DFT results

formula & case & method & remark & nearest-neighbour distance from Au [Å] \\
\hline
Au atom dissolved interstitially in amorphous HfSiO4 & total cell charge 0, mean over cells of the lowest-energy site & r²SCAN & this method missed its lab check; a learned potential made the glass & 2.40 \\
Au_i in a-SiCN:H ([H] = 39 at.%) & total cell charge -1, mean over cells of the lowest-energy site & r²SCAN & this method missed its lab check; the glass is a bond-switching model & 1.79 \\